Formula; Space group; System; Theory; Result
Pd8Au; I4/mmm; (100) surface, 16.5 Å film; r2SCAN meta-GGA; density of states within about 0.2 eV of the Fermi level 1.933 states/eV per atom
NpS2; P4/nmm; -; DFT (PBEsol); "density of states within about 0.2 eV of the Fermi level 1.877 states/eV per atom; spin polarisation near the Fermi level 83.91 %; largest spin moment on one atom 3.498 μB"